Simulation summary

Crystal	Symmetry	System	Theory	Remark	Result
tetragonal AgCa2IrN	P4/mmm, tetragonal	-	DFT-r2SCAN	-	density of states within about 0.4 eV of the Fermi energy 0.368 states/eV per atom; maximum zone-centre phonon frequency ω_max of the modelled cell 901.7 cm-1
Ti4CoIrAl4	P-1	-	optB86b-vdW	-	density of states within about 0.4 eV of the Fermi energy 0.846 states/eV per atom; near-E_F spin polarization -1.63 %; maximum spin magnetic moment on a single atom 0.487 Bohr magnetons
orthorhombic ReSn4	Fmmm, orthorhombic	on the lattice of MnSn4	optB86b-vdW	-	density of states within about 0.4 eV of the Fermi energy 0.491 states/eV per atom
orthorhombic Cr2MnMo3V6	Cmmm, orthorhombic	-1.2% uniaxial strain along [010]	HSE12s+SOC	-	density of states within about 0.4 eV of the Fermi energy 0.596 states/eV per atom
trigonal HfMo3S7Te	P3m1, trigonal	-	rVV10	-	density of states within about 0.4 eV of the Fermi energy 0.167 states/eV per atom; Hill-averaged shear modulus G_H 26.93 GPa; Hill-averaged Young's modulus 69.02 GPa; c11 165.4 GPa; c12 59.13 GPa; c13 11.95 GPa
tetragonal Ag2CuSc2	I4/mmm, tetragonal	-	DFT-r2SCAN	-	density of states within about 0.4 eV of the Fermi energy 0.644 states/eV per atom; maximum zone-centre phonon frequency ω_max of the modelled cell 234.8 cm-1
orthorhombic Al2InLi3Y6	Immm, orthorhombic	-	DFT-PBEsol	-	density of states within about 0.4 eV of the Fermi energy 0.832 states/eV per atom; Hill-averaged shear modulus G_H 33.18 GPa; Hill-averaged Young's modulus 82.23 GPa; Voigt-Reuss-Hill Poisson ratio ν_VRH 0.239; longitudinal acoustic velocity (polycrystalline average) 4.822 km s⁻¹; S-wave velocity of the polycrystalline material 2.823 km s⁻¹
tetragonal HfO4Ta2	I41/amd, tetragonal	-	r2SCAN+D3(BJ)	doubtful	density of states within about 0.4 eV of the Fermi energy 0.300 states/eV per atom